Computed values

r²SCAN predicts that S at the asymmetric 52.2° grain boundary (3 -4 0)/(2 -11 10) (Σ75) in CsCl-type RuAl (lowest arrangement found, 3.0 solute atoms per nm²) (remark: the solute changed the boundary's structure) has a minimum S–Ru separation of 2.19 Å and a Voronoi volume averaged over the sulfur impurity atoms of 12.8 Å³.
r²SCAN gives an S guest atom in an interstitial hole of the asymmetric 70° (10 -6 -4 1)/(8 -6 -2 -9) grain boundary of A3 (hcp) Ru (site at rank 69 of 76 in descending stability according to a machine-learned interatomic potential, solute atoms per area 0.99 nm⁻²) a minimum S–Ru separation of 2.16 Å, a Bader charge q_B of the S impurity of -0.55 e and a volume of the Voronoi polyhedron around the S solute of 11.7 Å³.